Computed values

Crystal & Case & Method & Remark & E$_{seg}$ vs. substitutional solute in bulk Rh (E$_{seg}$ < 0: segregation favored) [eV] \\
\hline
Mo solute atom in the Σ9 (114)/[1$\bar{1}$0] symmetric tilt GB of face-centred cubic Rh & solute replacing Rh at the GB plane, 1.23 nm² of boundary per solute atom & r2SCAN & this method missed its lab check & -0.04 \\
Si at the coincidence interface of Rh(111) with Ti(0001) & substituting on the most compressed Rh site, one solute atom per 1.00 nm², matched at 16:13 surface cells, rotated by 13.9°, Ti strained by 1.6% and 1.6% & r2SCAN & not checked against measurements; an idealized interface, with no sites tried inside the Ti; a lower structure may exist & 0.08 \\
interfacial In in the Rh(111)/Al$_{2}$O$_{3}$(0001) coincidence interface (alpha polymorph of Al$_{2}$O$_{3}$, Al-terminated) & substituting for Rh 3.2 Å from the interface plane, one solute atom per 0.75 nm², matched at 3:1 surface cells, rotated by 30°, Al$_{2}$O$_{3}$ strained by -2.2% and -2.2% & r2SCAN & not checked against measurements; an idealized interface, with no sites tried inside the Al2O3; the cell's two interfaces act on each other across the thin layer; a lower structure may exist; a lower, rearranged form isn't counted; the host has moments that may be an artifact & -0.19 \\
Cr at the Rh/TiN coincidence phase boundary with (111) planes facing each other and Ti-terminated TiN & solute at the most open of the Rh sites, 1.00 nm² of interface per solute, matching 16:13 surface unit cells, rotated 13.9°, TiN at -0.4% and -0.4% strain & r2SCAN & not checked against measurements; an idealized interface, with no sites tried inside the TiN & 0.90 \\
Zr at the coincidence interface of Rh(111) with Si-terminated 3C-SiC(111) & substituting for Rh 1.0 Å from the interface plane, one solute atom per 0.75 nm², matched at 4:3 surface cells, rotated by 30°, SiC strained by 0.7% and 0.7% & r2SCAN & not checked against measurements; an idealized interface, with no sites tried inside the SiC & -0.31 \\
Cu solute at the Rh(111)∥BLG coincidence-lattice interface & solute on the most compressed Rh site, 0.81 nm² per solute atom, 13:16 surface-cell match, 13.9° rotation, graphene strain -1.6% and -1.6% & r²SCAN+rVV10 & not checked against measurements; an idealized interface, with no sites tried inside the graphene & -0.19 \\